Computed values

1. RbAuC2 (P4/mmm), (110) surface, 15.8 Å film: DFT (PBEsol) specific surface energy 0.13 J m⁻²
2. tetragonal WRu₂ (I4₁/amd, No. 141), (001) slab, 11.7 Å slab: HSE06 hybrid DFT (remark: doubtful: it includes the strain energy of another functional's geometry) specific surface energy 3.60 J m⁻²